DFT results

the reaction RuOF3* → RuF3* + O* on Ru(0001) was studied in rev-vdW-DF2, where its Ru-O distance in the transition state (breaking bond) equals 2.30 Å, its magnitude of the transition state's imaginary frequency (rigid slab) equals 255 cm-1, its net Bader charge on the adsorbate in the transition state equals -1.48 e and its zero-point correction to the forward barrier equals -0.03 eV.

Within rev-vdW-DF2, the Ru(OH)* + H* → Ru* + H₂O* step on the Al-terminated (100) facet of RuAl (remark: a lower path, on which other bonds change too, may exist) is found to have a Ru-O distance in the transition state (breaking bond) of 3.30 Å, a O-H distance in the transition state (forming bond) of 1.28 Å, a magnitude of the transition state's imaginary frequency (rigid slab) of 1280 cm-1, a net Bader charge on the adsorbate in the transition state of -2.54 e and a zero-point correction to the forward barrier of -0.03 eV.

Within rev-vdW-DF2, the reaction Ru(CH3C(O)CC(CH3)O)(acac)* → Ru(acac)* + CH3C(O)CC(CH3)O* on Ru/Si-terminated CsCl-type RuSi(110) (acac: acetylacetonate) (remark: the saddle has no imaginary mode on a rigid slab) is found to have a Ru-O distance in the transition state (breaking bond) of 2.38 Å, a net Bader charge on the adsorbate in the transition state of -1.85 e and a zero-point correction to the forward barrier of -0.02 eV.